Simulation summary

| formula | space group | system | method | remark | highest phonon wavenumber at q = 0 (without LO–TO splitting) [1/cm] |
|---|---|---|---|---|---|
| orthorhombic BiO₃Tl | Pbcm | on the lattice of TlVO3 | PBEsol | without LO-TO splitting | 533 |
| KLiTe | P4/nmm | -2% biaxial strain in the (001) plane | SevenNet-l3i5 (machine-learned potential) | without LO-TO splitting | 291 |
| tetragonal ordered In₀.₈Al₀.₂N | I4/mmm | - | revPBE | without LO-TO splitting | 693 |
| rhombohedral CdSSnTe | R3m | - | PET-OMat-S (machine-learned potential) | without LO-TO splitting | 181 |